Calculated properties

orthorhombic ReCoB (1 1 2) surface (Pnma, no. 62)
functional: r²SCAN
r2SCAN-calculated energy of nondissociative adsorption of H2O: -0.90 eV